- the aqueous cleavage of the B-O bond of B(OH)2-OSi(OH)3 (a cluster model of borosilicate glass) by HF, 1 further explicit water, etchant at 1 mol/L, associative path: PBE0-D3(BJ)/SMD//B3LYP-D4 (remark: this method missed its lab check) Gibbs free energy change for forming the third intermediate (adduct) from the isolated reactants at 25 °C 40.7 kJ mol⁻¹, G_rel of the product complex (25 °C, reference: infinitely separated reactants) 10.0 kJ mol⁻¹
- the aqueous cleavage of the Si-Si bond of Si(SiH3)F2-SiH3 (a cluster model of silicon) by F⁻, 6 further explicit waters, etchant at 1 mol/L, associative path: ωB97M-V/SMD//B3LYP-D4 (remark: this method missed its lab check) G(Int3) − G(separated reactants) at 25 °C (Int3: bond cleaved, new group on the centre) 20.9 kJ mol⁻¹, G_rel of the 4th TS (2 hydrogen transfers, 25 °C, zero at separated reactants) 21.6 kJ mol⁻¹, G_rel of the product complex (25 °C, reference: infinitely separated reactants) -140.3 kJ mol⁻¹
- splitting of the silicon–nitrogen bond of SiF2-NH in the SiF2NH(SiH2NH)3 ring, a molecular model of silicon nitride, on reaction with HF in water, associative attack at 1 molar etchant, with 3 more water molecules included explicitly: ωB97M-V/SMD//B3LYP-D4 (remark: this method missed its lab check) Gibbs free energy change for forming the third intermediate (adduct) from the isolated reactants at 25 °C 8.4 kJ mol⁻¹, free energy ΔG of the fourth reaction intermediate referenced to infinitely separated reactants (adduct, 25 °C) 6.5 kJ mol⁻¹, G_rel of the 4th TS (3 hydrogen transfers, 25 °C, zero at separated reactants) 25.5 kJ mol⁻¹, Gibbs free energy of the fifth intermediate (adduct) relative to the separated reactants at 25 °C -54.2 kJ mol⁻¹, ΔG of TS5 (Si–N cleavage) vs. separated reactants at 25 °C -19.0 kJ mol⁻¹, G_rel of the product complex (25 °C, reference: infinitely separated reactants) -50.7 kJ mol⁻¹
- reaction SiF3-OZr(OH)3 + HF (aqueous Si–O cleavage, Zr silicate cluster model), associative attack at 1 molar etchant, with 3 more water molecules included explicitly: LC-ωPBE-D3(BJ)/SMD//B3LYP-D4 (remark: this method missed its lab check; includes the metal's uptake of water; the metal may hold too few waters; forms with a further bridge, which can be much lower, were left out) Gibbs free energy change for forming the third intermediate (adduct) from the isolated reactants at 25 °C -52.6 kJ mol⁻¹, free energy ΔG of the fourth reaction intermediate referenced to infinitely separated reactants (adduct, 25 °C) -50.3 kJ mol⁻¹, ΔG of TS5 (Si–O cleavage) vs. separated reactants at 25 °C -23.3 kJ mol⁻¹, G_rel of the product complex (25 °C, reference: infinitely separated reactants) -45.8 kJ mol⁻¹
- aqueous cleavage of the Zn-O bond of Zn(OH)(H2O)2-OZn(OH)(H2O)2 (a cluster model of an oxide of In, Ga, Zn or Sn, such as IGZO or ITO) by two HF, with 3 extra waters treated explicitly, 1 mol L⁻¹ preassembled etchant, metal first coordinates the incoming group: LC-ωPBE-D3(BJ)/SMD//B3LYP-D4 (remark: this method missed its lab check; includes the metal's uptake of water; the metal may hold too few waters; forms with a further bridge, which can be much lower, were left out) Gibbs energy ΔG at 25 °C of the third intermediate referenced to the separated reactants (uncleaved bond, new ligand other than water at the metal centre) -27.1 kJ mol⁻¹
- Si–O bond cleavage in SiF3-OSi(OH)3 (a cluster model of SiO2) by OH⁻ in aqueous solution, associative attack at 1 molar etchant, with 6 more water molecules included explicitly: ωB97M-V/SMD//B3LYP-D4 (remark: this method missed its lab check) Gibbs free energy change for forming the third intermediate (adduct) from the isolated reactants at 25 °C -69.7 kJ mol⁻¹, free energy ΔG of the fourth reaction intermediate referenced to infinitely separated reactants (adduct, 25 °C) -34.9 kJ mol⁻¹, Gibbs free energy of the fifth intermediate (adduct) relative to the separated reactants at 25 °C -49.9 kJ mol⁻¹, G_rel of the product complex (25 °C, reference: infinitely separated reactants) -80.1 kJ mol⁻¹
- two-HF aqueous cleavage of the Si-O bond in the SiO_xN_y model cluster Si(NH2)2(OH)-OSiH3, 1 M pre-complexed etchant, +3 explicit H2O, associative route: LC-ωPBE-D3(BJ)/SMD//B3LYP-D4 (remark: this method missed its lab check) Gibbs free energy change for forming the third intermediate (adduct) from the isolated reactants at 25 °C -80.6 kJ mol⁻¹, ΔG‡ of TS4 (H transfer) measured from the separated reactants at 25 °C -53.2 kJ mol⁻¹, free energy ΔG of the fourth reaction intermediate referenced to infinitely separated reactants (adduct, 25 °C) -62.1 kJ mol⁻¹, ΔG of TS5 (Si–O cleavage) vs. separated reactants at 25 °C -43.8 kJ mol⁻¹, G_rel of the product complex (25 °C, reference: infinitely separated reactants) -102.8 kJ mol⁻¹
- the aqueous cleavage of the Ge-O bond of Ge(OH)3-OGe(OH)3 (a cluster model of GeO2) by acid hydrolysis with H3O⁺, 6 further explicit waters, etchant at 1 mol/L, associative path: LC-ωPBE-D3(BJ)/SMD//B3LYP-D4 (remark: this method missed its lab check; probably too high, as the hydronium must stay beside the bond) Gibbs free energy change for forming the third intermediate (adduct) from the isolated reactants at 25 °C 44.3 kJ mol⁻¹, Gibbs free energy of the fourth transition state (Ge-O bond cleavage) relative to the separated reactants at 25 °C 46.1 kJ mol⁻¹, G_rel of the product complex (25 °C, reference: infinitely separated reactants) 21.6 kJ mol⁻¹